Compound & Case & Functional & Remark & d_min(Ir–Ir) [angstrom] & Longest Ir–Ir bond [angstrom] & Bond length between surface Ir and adsorbate Cl [angstrom] \\
\hline
(2×2) phase of fcc-site O on Ir(111) at 1/4 ML coverage & surface Ir atom (bonded to 9 Ir, and to Cl of the adsorbate; 1.2 Å below the adsorbate-free surface's top heavy atom; one of 2 alike) beside reacted GaCl3 (split into Cl2Ga (on Ir) and Cl (on Ir)), adsorbate coverage of 0.98 per nm² & r2SCAN+rVV10 & other products may be lower & 2.70 & 2.77 & 2.43 \\